Computed values

Calculations on ordered Mg0.5Zn0.5SiO3 (space group R3, #146) with LDA yield a volume of 8.7 Å^3/atom.
With r2SCAN, we obtain for HfZrCrN3 (space group Imm2) (remark: doubtful) an average DOS within approximately ±0.2 eV of the Fermi level of 0.417 states/eV per atom.
Calculations on NbWV2O8 (space group Cmm2, #35) (ferromagnetic) with r2SCAN yield a magnetic moment per atom of 0.26 μ_B/atom.
With MACE-MPA-0 (machine-learned potential), we obtain for ordered Ge0.4Si0.6 (space group R3m, #160) (-2.4% (0001) biaxial strain) a volume of 20.8 Å^3/atom.
With r2SCAN+rVV10, we obtain for Zn2Sn2C3 (space group R3m, #160) (in the Cd2Sn2C3 lattice) an average DOS within approximately ±0.2 eV of the Fermi level of 0.148 states/eV per atom.
Calculations on WCo6 (space group I4/mmm, #139) with PET-OMat-S (machine-learned potential) yield a formation enthalpy of 0.09 eV/atom.
Calculations on CdHgZn2Se4 (space group P3m1) with Stillinger-Weber (force field) yield a volume of 25.2 Å^3/atom.
With PBE0, we obtain for Ge5Si (space group P3m1) a calculated min. direct gap of 1.730 eV.
Calculations on Nb3Mo3CuAl (space group Pmm2) with LDA yield an average DOS within approximately ±0.2 eV of the Fermi level of 1.054 states/eV per atom.
Calculations on K2SrH2Br2 (space group P4/mmm, #123) (under an applied pressure of 4 GPa) with PBE+D3(BJ) yield a calculated min. direct gap of 2.763 eV.
With PBEsol, we obtain for HfTi2NbN4 (space group P2/m) (at 16 GPa) a distance from Ti to its farthest first-shell neighbor of 2.093 Å and a volumetric strain of -4.711 %.
Calculations on TiO2 (space group P3221, #154) (in the SnO2 lattice) with LAK yield a directionally averaged hole effective mass (harmonic mean) of 2.095 m0. Measurements on unstrained TiO2 (anatase, I41/amd) find a hole mass of 0.8 m_e.